Calculated properties

r2SCAN meta-GGA run on Mg-substituted wurtzite ZnO (33.3% cation-site substitution), (0001) film at +1% biaxial strain, one quasi-random Zn32Mg16O48 cell (remark: the same calculation in HSE06 missed its lab check) finished: theoretical band gap (counting any defect levels) = 2.1 eV
HSE06 on r2SCAN+rVV10 geometries run on perovskite SrHfO3 with 1 N for O and 1 F for O in 8 formula units, lowest arrangement found, stress-free, space group P1 (remark: not checked against measurements) finished: theoretical band gap = 5.0 eV
HSE06 on r2SCAN+rVV10 geometries run on polar orthorhombic (Pca21) Hf0.5Zr0.5O2 with Ca on 3.12% of the cation sites and compensating vacancies on 1.56% of the O sites, clamped to the polar phase's (111) plane at -1% biaxial strain, in its own lowest orientation, one quasi-random Zr16Hf15CaO63 cell (remark: not checked against measurements) finished: theoretical band gap (counting any defect levels) = 5.1 eV
DFT (PBEsol) run on anatase polymorph of TiO2, (001) film clamped to the lattice of SrRuO3, space group P41212 (remark: not checked against measurements) finished: theoretical band gap = 2.1 eV
r2SCAN+rVV10 run on polar orthorhombic (Pca21) Hf0.5Zr0.5O2 with Ti on 6.25% of the cation sites, (111) film at 0% biaxial strain, one quasi-random Hf15Zr15Ti2O64 cell (remark: not checked against measurements) finished: theoretical band gap (counting any defect levels) = 3.4 eV
r2SCAN+rVV10 run on antipolar orthorhombic (Pbca) Hf0.5Zr0.5O2 with Al on 12.5% of the cation sites and F on 6.25% of the anion sites, stress-free, one quasi-random Hf14Zr14Al4O60F4 cell (remark: not checked against measurements) finished: theoretical band gap (counting any defect levels) = 4.3 eV
DFT-LDA run on cubic rocksalt (B1) Al0.75Sc0.25N doped with silicon on 6.25% of the cation sites, charge-balanced by vacancies on 2.08% of the cation sites, stress-free, one quasi-random Al32Sc12Si3N48 cell (remark: the same calculation in HSE06 missed its lab check) finished: theoretical band gap (counting any defect levels) = 1.6 eV
HSE06 on r2SCAN+rVV10 geometries run on polar orthorhombic (Pca21) HfO2 with Lu on 3.12% of the cation sites and Nb on 3.12% of the cation sites, stress-free, one quasi-random Hf30LuNbO64 cell, uniform polarization reversal with oxygen crossing the cation planes, through Pbcm finished: theoretical band gap (at the transition state) = 4.8 eV
DD-PBE0 on r2SCAN+rVV10 geometries run on rutile-based superlattice of TiO2 and SnO2 layered parallel to the (100) plane, 3 and 1 cation planes in turn, stress-free, space group P2 (remark: not checked against measurements) finished: theoretical band gap = 3.3 eV
DFT-LDA run on HfO2:Sr (3.12 cat%) in the monoclinic P21/c phase with compensating V_O on 1.56% of sites, clamped to the polar phase's (111) plane at 0% biaxial strain, in its own lowest orientation, one quasi-random Hf31SrO63 cell (remark: not checked against measurements; the monoclinic phase is strongly distorted) finished: theoretical band gap (counting any defect levels) = 3.8 eV
HSE06 hybrid DFT run on P42/nmc-phase Hf0.5Zr0.5O2 whose cation sites are 3.12% Ca and whose O sites are 1.56% vacant, the vacancies compensating the dopant, stress-free, one quasi-random Zr16Hf15CaO63 cell (remark: not checked against measurements) finished: theoretical band gap (counting any defect levels) = 5.7 eV
HSE06 on r2SCAN+rVV10 geometries run on AlN in the sodium chloride structure with Ti occupying 4.17% of the cation positions and C occupying 4.17% of the anion positions, stress-free, one quasi-random Al46Ti2C2N46 cell (remark: this method missed its lab check) finished: theoretical band gap (counting any defect levels) = 3.3 eV
HSE06 on r2SCAN+rVV10 geometries run on Hf0.5Zr0.5O2:Sr (3.12 cat%) in the monoclinic P21/c phase with compensating V_O on 1.56% of sites, clamped to the polar phase's (111) plane at +1% biaxial strain, in its own lowest orientation, one quasi-random Zr16Hf15SrO63 cell (remark: not checked against measurements) finished: theoretical band gap (counting any defect levels) = 5.2 eV
DFT (PBEsol) run on layered hexagonal ZnO doped with 16.7 cat% Mg, held flat, clamped to the wurtzite phase's (0001) plane at +3% biaxial strain, one quasi-random Zn40Mg8O48 cell (remark: the same calculation in HSE06 missed its lab check) finished: theoretical band gap (counting any defect levels) = 1.4 eV
HSE06 on r2SCAN+rVV10 geometries run on sphalerite-type Ga0.75Sc0.25N with In occupying 12.5% of the cation sublattice, stress-free, one quasi-random Ga30Sc12In6N48 cell (remark: this method missed its lab check) finished: theoretical band gap (counting any defect levels) = 3.1 eV
HSE06 on r2SCAN+rVV10 geometries run on perovskite LaAlO3, (111) film at 0% biaxial strain, space group C2/c (remark: not checked against measurements; its symmetry isn't settled) finished: theoretical band gap = 5.2 eV
HSE06 hybrid DFT run on wurtzite AlN with 37.5% Mg and 12.5% Mo on the cation sublattice, stress-free, one quasi-random Al24Mg18Mo6N48 cell (remark: this method missed its lab check; an electronic state is unsure) finished: theoretical band gap (counting any defect levels) = 0.8 eV
HSE06 on r2SCAN+rVV10 geometries run on wurtzite Al0.67Sc0.33N with 4.17% Ti on the cation sublattice and 4.17% C on the anion sublattice, stress-free, one quasi-random Al30Sc16Ti2C2N46 cell (remark: this method missed its lab check) finished: theoretical band gap (counting any defect levels) = 3.8 eV
HSE06 on r2SCAN+rVV10 geometries run on P21/c ZrO2 with 6.25% of the cations replaced by Ge, clamped to the polar phase's (001) plane at +3% biaxial strain, in its own lowest orientation, one quasi-random Zr30Ge2O64 cell (remark: not checked against measurements) finished: theoretical band gap (counting any defect levels) = 5.2 eV
r2SCAN+rVV10 run on (010)-oriented 180° domain boundary in polar orthorhombic Hf0.5Zr0.5O2, space group Pca2_1, with the tetragonal pattern kept and the polar layers shifted by half a cell, cations ordered in planes that alternate along c, at +1% biaxial strain across the polar axis (remark: not checked against measurements) finished: theoretical band gap (of a single domain, on the supercell's k-mesh) = 4.5 eV, theoretical band gap (with the walls, on the supercell's k-mesh) = 4.5 eV, VBM position relative to the single-domain VBM = 0.04 eV, conduction band edge relative to a single domain's = 0.00 eV
DFT-LDA run on rutile cell of 8 TiO2 formula units in which 1 La and 1 Ta occupy Ti sites, lowest arrangement found, stress-free, space group P1 (remark: not checked against measurements; the rutile cell is partly reconstructed) finished: theoretical band gap = 2.5 eV
HSE06 on r2SCAN+rVV10 geometries run on Pca2₁ HfO2 with 6.25% Al on cation sites, compensated by vacancies on 1.56% of O sites, clamped to the polar phase's (111) plane at +2% biaxial strain, in its own lowest orientation, one quasi-random Hf30Al2O63 cell (remark: not checked against measurements) finished: theoretical band gap (counting any defect levels) = 5.4 eV
HSE06 hybrid DFT run on wurtzite GaN with 8.33% Ca and 8.33% Zr on the cation sublattice, stress-free, one quasi-random Ga40Ca4Zr4N48 cell (remark: this method missed its lab check) finished: theoretical band gap (counting any defect levels) = 2.9 eV
HSE06 on r2SCAN+rVV10 geometries run on antipolar orthorhombic (Pbca) HfO2 with Dy on 12.5% of the cation sites and compensating vacancies on 3.12% of the O sites, stress-free, one quasi-random Hf28Dy4O62 cell (remark: not checked against measurements; 4f levels left out) finished: theoretical band gap (counting any defect levels) = 5.4 eV